Relaxed structures from a DFT study of a neutral In atom on Si's site in clean Si(001)-2×1, strained by −3.0% in its plane

They can include metastable forms and reference structures, such as a clean host or a free molecule. Learned potentials proposed many of the starting structures, and made any amorphous part.

A slab (H32InSi223, net moment 1 μB), relaxed in r2SCAN+rVV10 with the first 64 atoms held:
256
Lattice="14.9135 0 0 0 14.9135 0 0 0 32.5" pbc="T T F"
H 1.111 1.864 6
H 2.618 1.864 6
H 4.839 1.864 6
H 6.346 1.864 6
H 8.568 1.864 6
H 10.074 1.864 6
H 12.296 1.864 6
H 13.803 1.864 6
H 1.111 5.593 6
H 2.618 5.593 6
H 4.839 5.593 6
H 6.346 5.593 6
H 8.568 5.593 6
H 10.074 5.593 6
H 12.296 5.593 6
H 13.803 5.593 6
H 1.111 9.321 6
H 2.618 9.321 6
H 4.839 9.321 6
H 6.346 9.321 6
H 8.568 9.321 6
H 10.074 9.321 6
H 12.296 9.321 6
H 13.803 9.321 6
H 1.111 13.049 6
H 2.618 13.049 6
H 4.839 13.049 6
H 6.346 13.049 6
H 8.568 13.049 6
H 10.074 13.049 6
H 12.296 13.049 6
H 13.803 13.049 6
Si 0 1.864 6.993
Si 3.728 1.864 6.993
Si 7.457 1.864 6.993
Si 11.185 1.864 6.993
Si 0 5.593 6.993
Si 3.728 5.593 6.993
Si 7.457 5.593 6.993
Si 11.185 5.593 6.993
Si 0 9.321 6.993
Si 3.728 9.321 6.993
Si 7.457 9.321 6.993
Si 11.185 9.321 6.993
Si 0 13.049 6.993
Si 3.728 13.049 6.993
Si 7.457 13.049 6.993
Si 11.185 13.049 6.993
Si 0 0 8.38
Si 3.728 0 8.38
Si 7.457 0 8.38
Si 11.185 0 8.38
Si 0 3.728 8.38
Si 3.728 3.728 8.38
Si 7.457 3.728 8.38
Si 11.185 3.728 8.38
Si 0 7.457 8.38
Si 3.728 7.457 8.38
Si 7.457 7.457 8.38
Si 11.185 7.457 8.38
Si 0 11.185 8.38
Si 3.728 11.185 8.38
Si 7.457 11.185 8.38
Si 11.185 11.185 8.38
Si 1.864 0 9.766
Si 5.593 0 9.772
Si 9.321 0 9.765
Si 13.049 0 9.772
Si 1.864 3.728 9.765
Si 5.593 3.729 9.771
Si 9.321 3.729 9.764
Si 13.049 3.729 9.771
Si 1.865 7.457 9.764
Si 5.593 7.457 9.771
Si 9.321 7.457 9.764
Si 13.049 7.457 9.771
Si 1.864 11.185 9.765
Si 5.593 11.185 9.771
Si 9.321 11.185 9.764
Si 13.049 11.184 9.771
Si 9.321 1.865 11.149
Si 1.865 5.593 11.15
Si 9.321 5.593 11.149
Si 9.321 9.321 11.149
Si 9.321 13.049 11.149
Si 1.865 1.865 11.152
Si 5.594 1.865 11.162
Si 13.048 1.866 11.162
Si 5.593 5.593 11.163
Si 13.048 5.593 11.163
Si 1.865 9.321 11.15
Si 5.593 9.321 11.163
Si 13.048 9.321 11.163
Si 1.865 13.049 11.151
Si 5.594 13.048 11.162
Si 13.048 13.048 11.162
Si 0.005 1.867 12.545
Si 3.723 1.865 12.546
Si 7.465 1.866 12.545
Si 11.177 1.866 12.545
Si 0.007 5.593 12.544
Si 3.722 5.594 12.546
Si 7.465 5.593 12.546
Si 11.176 5.594 12.545
Si 0.007 9.32 12.544
Si 3.722 9.321 12.546
Si 7.465 9.32 12.545
Si 11.176 9.321 12.545
Si 0.006 13.045 12.545
Si 3.723 13.049 12.546
Si 7.465 13.047 12.545
Si 11.176 13.048 12.545
Si 0.003 -0.001 13.927
Si 3.719 0.001 13.934
Si 7.467 0 13.931
Si 11.166 0.001 13.933
Si 0.016 3.732 13.937
Si 3.721 3.73 13.935
Si 7.475 3.73 13.937
Si 11.174 3.73 13.935
Si 0.008 7.456 13.933
Si 3.714 7.457 13.936
Si 7.466 7.456 13.935
Si 11.165 7.457 13.936
Si 0.016 11.181 13.937
Si 3.721 11.184 13.935
Si 7.475 11.183 13.937
Si 11.174 11.184 13.935
Si 1.857 0 15.332
Si 5.596 0 15.302
Si 9.315 0 15.348
Si 13.042 0 15.296
Si 1.87 3.732 15.349
Si 5.599 3.731 15.302
Si 13.051 3.733 15.3
Si 1.859 7.457 15.346
Si 5.591 7.457 15.302
Si 13.043 7.457 15.297
Si 1.87 11.181 15.349
Si 5.599 11.182 15.301
Si 13.051 11.181 15.3
Si 9.326 3.731 15.353
Si 9.314 7.457 15.353
Si 9.326 11.182 15.353
Si 1.863 1.859 16.733
Si 5.601 1.867 16.681
Si 9.321 1.864 16.747
Si 13.047 1.866 16.675
Si 1.866 5.598 16.749
Si 5.596 5.594 16.685
Si 13.042 5.598 16.682
Si 1.866 9.316 16.749
Si 5.596 9.319 16.685
Si 13.042 9.316 16.682
Si 5.601 13.047 16.68
Si 9.321 13.05 16.747
Si 13.046 13.048 16.675
Si 1.863 13.055 16.733
Si 9.317 5.595 16.756
Si 9.318 9.319 16.756
Si 3.759 1.855 18.086
Si 7.429 1.873 18.112
Si 11.22 1.865 18.101
Si 14.881 1.861 18.09
Si 3.766 5.602 18.106
Si 7.421 5.594 18.117
Si 11.215 5.603 18.114
Si 14.876 5.593 18.098
Si 3.766 9.312 18.107
Si 7.421 9.32 18.117
Si 11.215 9.309 18.114
Si 14.876 9.322 18.098
Si 7.429 13.041 18.111
Si 11.219 13.047 18.101
Si 3.759 13.058 18.085
Si 14.881 13.054 18.09
Si 3.807 0 19.486
Si 7.427 0 19.489
Si 11.271 -0.001 19.488
Si 14.882 0 19.483
Si 3.754 3.719 19.466
Si 7.39 3.734 19.514
Si 11.214 3.731 19.489
Si 14.841 3.722 19.478
Si 3.819 7.457 19.516
Si 7.419 7.457 19.512
Si 11.238 7.456 19.528
Si 14.872 7.457 19.485
Si 3.754 11.195 19.466
Si 7.39 11.18 19.514
Si 11.214 11.181 19.49
Si 14.841 11.193 19.478
Si 1.889 0 20.766
Si 9.354 -0.001 20.763
Si 1.843 3.726 20.76
Si 9.314 3.754 20.802
Si 1.88 7.457 20.767
Si 9.321 7.456 20.831
Si 1.843 11.189 20.76
Si 9.314 11.158 20.803
Si 5.62 0.001 20.977
Si 13.084 0 20.982
Si 5.542 3.715 20.964
Si 13.028 3.714 20.962
Si 5.633 7.457 21.024
Si 13.075 7.457 20.988
Si 5.542 11.199 20.963
Si 13.028 11.199 20.962
Si 1.866 1.866 22.133
Si 9.331 1.863 22.133
Si 1.855 5.59 22.13
Si 1.855 9.325 22.128
Si 1.866 13.049 22.135
Si 9.332 13.049 22.133
Si 9.272 5.599 22.215
Si 9.27 9.312 22.217
Si 5.588 1.86 22.402
Si 13.052 1.864 22.404
Si 5.575 5.551 22.408
Si 13.065 5.57 22.383
Si 13.064 9.344 22.383
Si 5.575 9.364 22.407
Si 13.052 13.049 22.405
Si 5.587 13.055 22.403
Si 3.635 1.749 23.699
Si 11.1 1.741 23.7
Si 7.554 1.942 23.679
Si 0.094 1.98 23.693
Si 7.484 5.318 23.722
Si 0.089 5.462 23.694
Si 11.137 5.647 23.701
Si 3.622 5.705 23.689
Si 3.621 9.214 23.687
Si 11.136 9.267 23.701
Si 0.089 9.447 23.692
Si 7.482 9.596 23.725
Si 0.093 12.929 23.695
Si 7.554 12.972 23.677
Si 3.636 13.169 23.701
Si 11.101 13.173 23.7
Si 8.484 0 24.404
Si 2.721 3.727 24.444
Si 0.978 7.455 24.431
Si 2.721 11.191 24.444
Si 0.995 14.911 24.44
Si 10.153 3.693 24.456
Si 10.152 11.222 24.456
In 8.125 7.457 24.854
Si 10.718 7.457 25.096
Si 3.192 0.003 25.233
Si 10.669 0.001 25.243
Si 0.523 3.721 25.238
Si 3.181 7.46 25.215
Si 0.522 11.187 25.238
Si 7.961 3.617 25.267
Si 7.96 11.298 25.267

A slab (H32InSi223, net moment 1 μB), relaxed in r2SCAN+rVV10 with the first 64 atoms held:
256
Lattice="14.9135 0 0 0 14.9135 0 0 0 32.5" pbc="T T F"
H 1.111 1.864 6
H 2.618 1.864 6
H 4.839 1.864 6
H 6.346 1.864 6
H 8.568 1.864 6
H 10.074 1.864 6
H 12.296 1.864 6
H 13.803 1.864 6
H 1.111 5.593 6
H 2.618 5.593 6
H 4.839 5.593 6
H 6.346 5.593 6
H 8.568 5.593 6
H 10.074 5.593 6
H 12.296 5.593 6
H 13.803 5.593 6
H 1.111 9.321 6
H 2.618 9.321 6
H 4.839 9.321 6
H 6.346 9.321 6
H 8.568 9.321 6
H 10.074 9.321 6
H 12.296 9.321 6
H 13.803 9.321 6
H 1.111 13.049 6
H 2.618 13.049 6
H 4.839 13.049 6
H 6.346 13.049 6
H 8.568 13.049 6
H 10.074 13.049 6
H 12.296 13.049 6
H 13.803 13.049 6
Si 0 1.864 6.993
Si 3.728 1.864 6.993
Si 7.457 1.864 6.993
Si 11.185 1.864 6.993
Si 0 5.593 6.993
Si 3.728 5.593 6.993
Si 7.457 5.593 6.993
Si 11.185 5.593 6.993
Si 0 9.321 6.993
Si 3.728 9.321 6.993
Si 7.457 9.321 6.993
Si 11.185 9.321 6.993
Si 0 13.049 6.993
Si 3.728 13.049 6.993
Si 7.457 13.049 6.993
Si 11.185 13.049 6.993
Si 0 0 8.38
Si 3.728 0 8.38
Si 7.457 0 8.38
Si 11.185 0 8.38
Si 0 3.728 8.38
Si 3.728 3.728 8.38
Si 7.457 3.728 8.38
Si 11.185 3.728 8.38
Si 0 7.457 8.38
Si 3.728 7.457 8.38
Si 7.457 7.457 8.38
Si 11.185 7.457 8.38
Si 0 11.185 8.38
Si 3.728 11.185 8.38
Si 7.457 11.185 8.38
Si 11.185 11.185 8.38
Si 1.864 0 9.765
Si 5.593 0 9.771
Si 9.321 0 9.764
Si 13.049 0 9.771
Si 1.864 3.728 9.766
Si 5.593 3.729 9.771
Si 9.321 3.729 9.764
Si 13.049 3.729 9.771
Si 1.864 7.457 9.765
Si 5.593 7.457 9.771
Si 9.321 7.457 9.764
Si 13.049 7.457 9.771
Si 1.865 11.185 9.766
Si 5.593 11.184 9.771
Si 9.321 11.185 9.764
Si 13.049 11.184 9.771
Si 9.321 1.864 11.149
Si 9.321 5.593 11.15
Si 9.321 9.321 11.149
Si 9.321 13.049 11.149
Si 1.865 1.863 11.152
Si 5.594 1.865 11.162
Si 13.048 1.865 11.162
Si 1.864 5.593 11.151
Si 5.593 5.593 11.163
Si 13.048 5.593 11.163
Si 1.864 9.321 11.151
Si 5.594 9.321 11.163
Si 13.048 9.321 11.163
Si 1.865 13.05 11.152
Si 5.594 13.048 11.161
Si 13.048 13.048 11.161
Si 0.005 1.865 12.544
Si 3.724 1.865 12.545
Si 7.465 1.865 12.545
Si 11.176 1.865 12.545
Si 0.006 5.593 12.545
Si 3.723 5.593 12.546
Si 7.465 5.593 12.546
Si 11.177 5.593 12.546
Si 0.006 9.32 12.545
Si 3.722 9.321 12.546
Si 7.465 9.32 12.546
Si 11.176 9.321 12.546
Si 0.005 13.048 12.544
Si 3.724 13.049 12.545
Si 7.465 13.048 12.545
Si 11.176 13.049 12.545
Si 0.008 -0.001 13.931
Si 3.728 0.001 13.934
Si 7.475 -0.001 13.933
Si 11.173 0 13.933
Si 0.007 3.728 13.934
Si 3.714 3.729 13.935
Si 7.467 3.728 13.935
Si 11.165 3.729 13.936
Si 0.015 7.456 13.936
Si 3.724 7.457 13.936
Si 7.476 7.456 13.936
Si 11.175 7.457 13.935
Si 0.007 11.185 13.934
Si 3.714 11.185 13.935
Si 7.467 11.184 13.935
Si 11.166 11.185 13.936
Si 1.867 0 15.331
Si 5.605 0 15.304
Si 9.325 0 15.349
Si 13.046 0 15.302
Si 1.859 3.729 15.345
Si 5.591 3.73 15.3
Si 13.042 3.728 15.299
Si 1.871 7.457 15.345
Si 5.602 7.457 15.303
Si 13.051 7.457 15.301
Si 1.859 11.185 15.345
Si 5.591 11.184 15.301
Si 13.042 11.186 15.299
Si 9.315 3.73 15.353
Si 9.327 7.457 15.353
Si 9.315 11.184 15.353
Si 1.86 1.857 16.732
Si 5.6 1.867 16.683
Si 9.318 1.863 16.75
Si 13.038 1.866 16.682
Si 1.868 5.593 16.744
Si 5.601 5.592 16.683
Si 13.046 5.591 16.679
Si 1.868 9.32 16.744
Si 5.601 9.321 16.683
Si 13.046 9.323 16.679
Si 5.599 13.046 16.683
Si 13.038 13.048 16.682
Si 1.86 13.056 16.732
Si 9.318 13.05 16.75
Si 9.322 5.593 16.754
Si 9.322 9.32 16.754
Si 3.756 1.856 18.086
Si 7.427 1.87 18.115
Si 11.209 1.869 18.113
Si 14.878 1.856 18.089
Si 3.767 5.59 18.099
Si 7.427 5.597 18.116
Si 11.221 5.589 18.11
Si 14.88 5.594 18.095
Si 3.767 9.323 18.099
Si 7.427 9.318 18.116
Si 11.221 9.324 18.11
Si 14.88 9.32 18.095
Si 7.427 13.044 18.115
Si 11.21 13.044 18.113
Si 3.756 13.056 18.086
Si 14.878 13.058 18.089
Si 3.754 0 19.483
Si 7.368 0 19.498
Si 11.207 0 19.495
Si 14.827 0 19.491
Si 3.799 3.714 19.474
Si 7.439 3.736 19.511
Si 11.248 3.731 19.512
Si 14.885 3.72 19.469
Si 3.776 7.457 19.485
Si 7.392 7.457 19.516
Si 11.224 7.456 19.494
Si 14.841 7.457 19.485
Si 3.799 11.199 19.474
Si 7.439 11.178 19.51
Si 11.248 11.182 19.512
Si 14.885 11.194 19.469
Si 1.834 0 20.767
Si 9.283 0 20.777
Si 1.885 3.724 20.759
Si 9.347 3.763 20.83
Si 1.851 7.457 20.758
Si 9.318 7.456 20.799
Si 1.885 11.19 20.759
Si 9.347 11.15 20.83
Si 5.548 0 20.985
Si 13.012 0 20.983
Si 5.608 3.707 20.962
Si 13.092 3.711 20.964
Si 5.567 7.457 20.994
Si 13.03 7.456 20.977
Si 5.608 11.207 20.961
Si 13.092 11.202 20.964
Si 1.859 1.865 22.136
Si 1.866 5.591 22.122
Si 1.866 9.323 22.123
Si 1.859 13.049 22.135
Si 9.306 1.863 22.157
Si 9.321 5.641 22.221
Si 9.322 9.272 22.22
Si 9.307 13.05 22.158
Si 5.587 1.86 22.414
Si 13.046 1.861 22.409
Si 5.562 5.56 22.379
Si 13.075 5.572 22.375
Si 13.075 9.341 22.375
Si 5.562 9.354 22.378
Si 5.588 13.054 22.414
Si 13.046 13.052 22.409
Si 0.088 1.744 23.7
Si 7.53 1.702 23.726
Si 3.629 1.982 23.699
Si 11.092 1.971 23.704
Si 3.627 5.465 23.69
Si 11.164 5.461 23.706
Si 7.479 5.583 23.694
Si 0.099 5.704 23.68
Si 0.099 9.206 23.68
Si 7.479 9.331 23.693
Si 3.627 9.45 23.69
Si 11.164 9.452 23.705
Si 3.628 12.933 23.698
Si 11.092 12.943 23.705
Si 0.088 13.167 23.699
Si 7.53 13.212 23.727
Si 2.726 0.001 24.445
Si 0.994 3.724 24.441
Si 8.463 3.661 24.409
Si 2.737 7.458 24.425
Si 0.995 11.186 24.441
Si 8.464 11.252 24.408
Si 10.176 0 24.46
Si 10.509 7.457 24.604
Si 0.528 -0.001 25.235
Si 3.192 3.728 25.237
Si 10.656 3.718 25.232
Si 0.534 7.455 25.212
Si 3.192 11.187 25.237
Si 10.656 11.194 25.232
Si 7.979 0 25.283
In 8.023 7.458 25.426

A slab (H32InSi223, net moment 1 μB), relaxed in r2SCAN+rVV10 with the first 64 atoms held:
256
Lattice="14.9135 0 0 0 14.9135 0 0 0 32.5" pbc="T T F"
H 1.111 1.864 6
H 2.618 1.864 6
H 4.839 1.864 6
H 6.346 1.864 6
H 8.568 1.864 6
H 10.074 1.864 6
H 12.296 1.864 6
H 13.803 1.864 6
H 1.111 5.593 6
H 2.618 5.593 6
H 4.839 5.593 6
H 6.346 5.593 6
H 8.568 5.593 6
H 10.074 5.593 6
H 12.296 5.593 6
H 13.803 5.593 6
H 1.111 9.321 6
H 2.618 9.321 6
H 4.839 9.321 6
H 6.346 9.321 6
H 8.568 9.321 6
H 10.074 9.321 6
H 12.296 9.321 6
H 13.803 9.321 6
H 1.111 13.049 6
H 2.618 13.049 6
H 4.839 13.049 6
H 6.346 13.049 6
H 8.568 13.049 6
H 10.074 13.049 6
H 12.296 13.049 6
H 13.803 13.049 6
Si 0 1.864 6.993
Si 3.728 1.864 6.993
Si 7.457 1.864 6.993
Si 11.185 1.864 6.993
Si 0 5.593 6.993
Si 3.728 5.593 6.993
Si 7.457 5.593 6.993
Si 11.185 5.593 6.993
Si 0 9.321 6.993
Si 3.728 9.321 6.993
Si 7.457 9.321 6.993
Si 11.185 9.321 6.993
Si 0 13.049 6.993
Si 3.728 13.049 6.993
Si 7.457 13.049 6.993
Si 11.185 13.049 6.993
Si 0 0 8.38
Si 3.728 0 8.38
Si 7.457 0 8.38
Si 11.185 0 8.38
Si 0 3.728 8.38
Si 3.728 3.728 8.38
Si 7.457 3.728 8.38
Si 11.185 3.728 8.38
Si 0 7.457 8.38
Si 3.728 7.457 8.38
Si 7.457 7.457 8.38
Si 11.185 7.457 8.38
Si 0 11.185 8.38
Si 3.728 11.185 8.38
Si 7.457 11.185 8.38
Si 11.185 11.185 8.38
Si 1.865 0 9.764
Si 5.593 -0.001 9.771
Si 9.321 0.001 9.764
Si 13.049 -0.001 9.771
Si 1.864 3.73 9.764
Si 5.593 3.728 9.771
Si 9.321 3.729 9.764
Si 13.049 3.728 9.771
Si 1.864 7.456 9.765
Si 5.593 7.456 9.772
Si 9.321 7.457 9.764
Si 13.049 7.456 9.772
Si 1.864 11.188 9.767
Si 5.593 11.184 9.771
Si 9.321 11.185 9.765
Si 13.049 11.184 9.771
Si 1.866 1.865 11.147
Si 9.321 1.865 11.148
Si 9.32 5.592 11.149
Si 1.865 9.321 11.15
Si 9.321 9.321 11.15
Si 9.319 13.05 11.149
Si 5.595 1.864 11.161
Si 13.047 1.864 11.161
Si 1.864 5.593 11.153
Si 5.593 5.591 11.163
Si 13.048 5.591 11.163
Si 5.594 9.32 11.162
Si 13.049 9.32 11.163
Si 5.594 13.049 11.163
Si 13.047 13.048 11.162
Si 1.864 13.054 11.156
Si 0.008 1.864 12.539
Si 3.723 1.864 12.541
Si 7.465 1.865 12.544
Si 11.176 1.867 12.545
Si 0.005 5.59 12.548
Si 3.723 5.59 12.547
Si 7.465 5.59 12.547
Si 11.176 5.592 12.545
Si 0.008 9.32 12.544
Si 3.723 9.319 12.544
Si 7.465 9.319 12.546
Si 11.177 9.321 12.546
Si 3.726 13.049 12.549
Si 7.465 13.05 12.547
Si 0.002 13.054 12.547
Si 11.175 13.052 12.544
Si 3.719 0.004 13.933
Si 7.467 0.003 13.935
Si 11.163 0.004 13.935
Si 14.909 0.008 13.935
Si 0.016 3.722 13.934
Si 3.723 3.724 13.935
Si 7.475 3.726 13.937
Si 11.173 3.729 13.937
Si 0.005 7.456 13.935
Si 3.715 7.455 13.934
Si 7.466 7.455 13.936
Si 11.165 7.456 13.935
Si 0.022 11.185 13.931
Si 3.726 11.181 13.935
Si 7.477 11.184 13.935
Si 11.175 11.188 13.932
Si 5.594 0.01 15.305
Si 13.03 0.028 15.307
Si 1.87 3.714 15.345
Si 5.6 3.724 15.302
Si 13.052 3.729 15.298
Si 1.859 7.447 15.342
Si 5.591 7.453 15.302
Si 13.039 7.462 15.3
Si 1.875 11.175 15.347
Si 5.603 11.18 15.303
Si 13.057 11.2 15.288
Si 1.857 14.903 15.33
Si 9.314 0.007 15.354
Si 9.325 3.728 15.356
Si 9.315 7.454 15.353
Si 9.328 11.186 15.351
Si 1.855 1.84 16.734
Si 5.603 1.869 16.698
Si 13.007 1.887 16.709
Si 1.865 5.58 16.738
Si 5.594 5.587 16.681
Si 13.05 5.592 16.674
Si 1.87 9.307 16.743
Si 5.606 9.314 16.686
Si 13.045 9.338 16.667
Si 1.875 13.046 16.735
Si 5.596 13.052 16.672
Si 9.323 13.054 16.746
Si 13.061 13.067 16.665
Si 9.315 1.868 16.764
Si 9.317 5.592 16.756
Si 9.323 9.32 16.75
Si 3.752 1.82 18.089
Si 7.432 1.88 18.139
Si 14.866 1.85 18.085
Si 3.76 5.562 18.096
Si 7.417 5.584 18.114
Si 11.224 5.596 18.101
Si 14.882 5.585 18.092
Si 3.771 9.287 18.098
Si 7.435 9.309 18.12
Si 11.224 9.347 18.101
Si 14.875 9.322 18.084
Si 3.769 13.034 18.096
Si 7.421 13.051 18.097
Si 11.234 13.084 18.083
Si 14.893 13.055 18.088
Si 11.179 1.917 18.166
Si 11.261 0.014 19.505
Si 3.731 3.679 19.463
Si 7.376 3.747 19.546
Si 14.816 3.71 19.466
Si 3.823 7.419 19.491
Si 7.447 7.439 19.513
Si 11.297 7.468 19.467
Si 14.886 7.457 19.468
Si 3.768 11.16 19.469
Si 7.383 11.19 19.489
Si 11.229 11.231 19.471
Si 14.854 11.188 19.468
Si 3.821 14.884 19.506
Si 7.427 14.906 19.5
Si 14.886 14.911 19.487
Si 11.13 3.801 19.577
Si 1.888 7.461 20.749
Si 1.894 0.001 20.772
Si 9.343 0.056 20.788
Si 1.814 3.699 20.751
Si 9.403 7.498 20.757
Si 1.854 11.172 20.756
Si 9.31 11.297 20.753
Si 9.219 3.932 20.946
Si 13.041 11.204 20.947
Si 5.512 3.655 20.966
Si 13.011 3.712 20.961
Si 5.633 7.392 20.992
Si 13.095 7.444 20.974
Si 5.56 11.144 20.967
Si 5.638 14.868 21.008
Si 13.087 14.906 20.985
Si 9.34 9.403 22.037
Si 9.327 1.947 22.124
Si 1.787 5.583 22.079
Si 1.888 9.315 22.14
Si 1.872 13.037 22.116
Si 1.874 1.86 22.16
Si 9.312 13.118 22.205
Si 5.61 1.816 22.437
Si 13.058 1.861 22.398
Si 5.507 5.496 22.372
Si 13.088 5.56 22.385
Si 9.29 5.859 22.394
Si 5.593 9.271 22.378
Si 13.114 9.337 22.35
Si 5.608 12.982 22.419
Si 13.058 13.038 22.409
Si 3.543 5.652 23.596
Si 7.602 9.256 23.554
Si 11.142 9.31 23.572
Si 3.655 1.693 23.735
Si 11.097 1.743 23.662
Si 7.614 1.752 23.678
Si 0.087 1.982 23.713
Si 0.089 5.463 23.691
Si 11.205 5.582 23.744
Si 3.664 9.142 23.709
Si 0.113 9.447 23.697
Si 0.11 12.926 23.68
Si 3.634 13.105 23.677
Si 11.121 13.172 23.736
Si 7.512 12.716 23.785
Si 8.286 7.176 24.313
Si 2.707 3.67 24.428
In 7.068 4.997 24.352
Si 0.992 7.448 24.424
Si 2.744 11.12 24.439
Si 10.163 11.201 24.433
Si 8.504 14.669 24.383
Si 0.997 14.911 24.441
Si 10.165 3.657 24.517
Si 10.53 7.48 24.86
Si 10.673 0.013 25.244
Si 0.518 3.727 25.245
Si 3.193 7.367 25.197
Si 7.982 10.916 25.22
Si 0.545 11.187 25.235
Si 3.193 14.843 25.231
Si 8.173 3.092 25.595
